r2SCAN meta-GGA run on LiRuO2 (100) [Pnnm, #58], terminated by O over LiRu finished: specific surface energy = 1.59 J/m2
r2SCAN meta-GGA run on RbLiF2 (010) [C2/c, #15], terminated by 2 Rb over F finished: specific surface energy = 0.26 J/m2
r2SCAN meta-GGA run on Ca5P3F [P63/mcm], (10-10) surface, ending in P over Ca finished: specific surface energy = 0.97 J/m2
r2SCAN meta-GGA run on Cu2FeGeS4 (001) [I-42m, #121], terminated by half a plane of Cu over 2 S finished: specific surface energy = 0.50 J/m2